DFT results

- CuBiTiS4 (space group Imma, orthorhombic): PET-OMat-S (machine-learned potential) lowest zone-center optical phonon frequency (negative if imaginary) -48.01 1/cm
- Cu2ZnGeS3Te (space group Cm, monoclinic): SevenNet-l3i5+D3(BJ) (machine-learned potential) lowest zone-center optical phonon frequency (negative if imaginary) 59.09 1/cm
- pyrite-type TiO2 (space group Pa-3, cubic): MACE-MPA-0 (machine-learned potential) lowest zone-center optical phonon frequency (negative if imaginary) -205.9 1/cm
- Ti3S3Se2Te (space group P3m1): rVV10 lowest zone-center optical phonon frequency (negative if imaginary) 22.03 1/cm
- CaSnN2 (space group P4/nmm, tetragonal): PBEsol lowest zone-center optical phonon frequency (negative if imaginary) 48.57 1/cm
- RbK2InCl4 (space group P2/m, monoclinic): r2SCAN lowest zone-center optical phonon frequency (negative if imaginary) 23.63 1/cm, average high-frequency dielectric constant 2.731, polarization-averaged long-wavelength refractive index 1.653
- Al3P2As (space group P3m1, trigonal): r2SCAN lowest zone-center optical phonon frequency (negative if imaginary) 84.06 1/cm, isotropic average of the lattice thermal conductivity tensor at 300 K 59.48 W m⁻¹ K⁻¹, lattice thermal conductivity perpendicular to the c axis at 300 K 68.41 W m⁻¹ K⁻¹, phonon thermal conductivity along the c-axis at 300 K 41.61 W m⁻¹ K⁻¹, direction-averaged lattice contribution to the thermal conductivity at 300 K with every element isotopically pure 59.48 W m⁻¹ K⁻¹
- Be2Cl3I (space group Cm): rVV10 lowest zone-center optical phonon frequency (negative if imaginary) 57.92 1/cm